{"compound": "BrLaO2Sn", "space_group": "Fmm2", "method": "MACE-MPA-0 (machine-learned potential)", "formation enthalpy [eV/atom]": -2.45}
{"compound": "La2In", "space_group": "Pnma", "system": "(010) surface, 5.5 Å film", "method": "DFT-r2SCAN", "average nearest-neighbour interatomic distance [Å]": 3.360, "geometric slab thickness excluding atomic radii [Å]": 3.404, "shortest interatomic contact [Å]": 3.328}
{"compound": "MgSn2", "space_group": "R32", "system": "neutral V_{Sn} (next to 4 Mg and 8 Sn), 24 atoms/cell", "method": "DFT-HSE06", "average DOS within approximately ±0.4 eV of the Fermi level [states/eV per atom]": 0.434}
{"compound": "BaIn5Rh2 (010)", "space_group": "Immm", "system": "d_slab = 19.5 Å", "method": "DFT-HSE06", "work function Φ [eV]": 3.55}
{"compound": "GeSSeSn", "space_group": "Pc", "method": "r2SCAN+rVV10", "average distance from S to its 3 nearest neighbors [Å]": 2.542, "average distance from Se to its 3 nearest neighbors [Å]": 2.660}
{"compound": "CoGe4Pt", "space_group": "R-3m", "method": "DFT-HSE06", "remark": "doubtful: it includes the strain energy of another functional's geometry", "formation enthalpy [eV/atom]": -0.17}
{"compound": "SrZn2P2", "space_group": "P-3m1", "system": "(11-20) surface, 6.1 Å film", "method": "DFT-r2SCAN", "electron affinity (EA) [eV]": 2.89}
{"compound": "CsRbSbTl (100)", "space_group": "Imm2", "system": "d_slab = 4.6 Å", "method": "DFT-PBEsol", "specific surface energy [J m-2]": 0.25}
{"compound": "monoclinic GdNbO4", "system": "Hf_{Nb}, 1 of 4 replaced", "method": "DFT-PBEsol", "a-axis lattice constant [Å]": 7.072, "unit-cell parameter b [Å]": 10.98, "lattice constant c [Å]": 5.108, "⟨dNN⟩ (dopant site, 4-fold coordination) [Å]": 2.006, "volumetric strain based on volume per atom [%]": 0.377}
{"compound": "AlPtTiW5", "space_group": "Pmm2", "method": "r2SCAN-L", "formation enthalpy [eV/atom]": -0.10}
{"compound": "Mo2Se2Te4Ti", "space_group": "P3m1", "system": "Br_{Te} (site 2 of 4), 1 of 16 replaced", "method": "r2SCAN+rVV10", "a-axis lattice constant [Å]": 3.514, "lattice constant c [Å]": 20.96, "⟨dNN⟩ (dopant site, 3-fold coordination) [Å]": 2.619, "volumetric strain based on volume per atom [%]": -1.387}
{"compound": "Nb2O3S5TiV", "space_group": "Cm", "method": "DFT-HSE06", "average DOS within approximately ±0.4 eV of the Fermi level [states/eV per atom]": 0.117, "DOS spin polarization near EF [%]": 6.14, "largest single-site spin moment (m_max) [μB]": 1.580}
{"compound": "CrRu4V3", "space_group": "Im-3m", "method": "SevenNet-l3i5 (machine-learned potential)", "modulus of rigidity (Hill average) [GPa]": 51.33, "Young's modulus (Voigt–Reuss–Hill average) [GPa]": 144.0, "highest phonon frequency at q = 0 for the cell used in the calculation [cm⁻¹]": 225.4, "ν_VRH": 0.402, "longitudinal sound speed in the polycrystalline material [km s⁻¹]": 5.812, "speed of sound (shear waves, polycrystal) [km s⁻¹]": 2.349}
{"compound": "CaPd2Sc2 (100)", "space_group": "P4/mbm", "system": "d_slab = 3.9 Å", "method": "DFT-HSE06", "average DOS within approximately ±0.2 eV of the Fermi level [states/eV per atom]": 0.723}
{"compound": "SnGe2Si5", "space_group": "P-42m", "method": "DFT-HSE06", "calculated energy band gap [eV]": 0.72}
{"compound": "C3Cr2N5Ti6", "space_group": "P1", "system": "neutral V_{C} (site 1 of 3), 32 atoms/cell", "method": "DFT (LDA)", "average DOS within approximately ±0.4 eV of the Fermi level [states/eV per atom]": 0.438, "DOS spin polarization near EF [%]": 4.25, "net spin magnetization integrated over the cell [μB]": 7.016, "largest single-site spin moment (m_max) [μB]": 2.040}